Calculated properties

According to r²SCAN+D3(BJ), a 2D sheet of HfTiSnS6 [R3] (thickness of 2 layers) (remark: doubtful: the cells may differ in a second way, such as a distortion that only some of them made, so their differences needn't come from the stated change) has an electron affinity (EA) of 5.93 eV.
According to r²SCAN+rVV10+SOC, Ta_In (6-fold site) in In3Se4 [R-3m] (doped with 16.7% tantalum) has a near-Fermi-level density of states (DOS, window half-width ≈ 0.4 eV) of 0.397 states/eV per atom.
According to r²SCAN, Hf2CuZn6 [P-3m1] has a lattice parameter a of 5.350 Å and a c of 5.581 Å.
At the SevenNet-0 (machine-learned potential) level, Nb2NiAs [P21/m] shows a bulk elastic modulus of 182 GPa.
At the HSE06 level, a (100)-oriented AlBAs2 surface [P-4m2] (thickness t = 9.1 Å) shows a calculated E_g^dir of 1.079 eV.
At the PBEsol level, a (010)-oriented RuCo4Ni surface [Amm2] (thickness t = 3.8 Å) shows a magnetic moment of 1.40 μB/atom.
At the SOGGA level, the (010) surface of Mg2GaGe [P21/m] (4.0 Å film) shows a near-Fermi-level density of states (DOS, window half-width ≈ 0.2 eV) of 0.194 states/eV per atom.
At the r²SCAN level, Pt9ZnIn2 [P4/mmm] shows a near-Fermi-level density of states (DOS, window half-width ≈ 0.4 eV) of 0.689 states/eV per atom.
According to HSE06, Ge_Al in Rh3Al [I4/mmm] (1 of 8 replaced) has a substitutional energy of 0.91 eV.
At the r²SCAN level, a (001)-oriented NiAu2 surface [C2/m] (thickness t = 6.7 Å) shows a magnetic moment of 0.20 μB/atom.
According to r²SCAN, Pt_Au (site 4 of 4) in Ca2Au8Sn [P-1] (1 of 24 replaced) has a near-Fermi-level density of states (DOS, window half-width ≈ 0.4 eV) of 0.323 states/eV per atom.
At the PBEsol level, a (100)-oriented CaLa2As2 surface [P4/mbm] (thickness t = 12.0 Å) shows a near-Fermi-level density of states (DOS, window half-width ≈ 0.2 eV) of 0.840 states/eV per atom.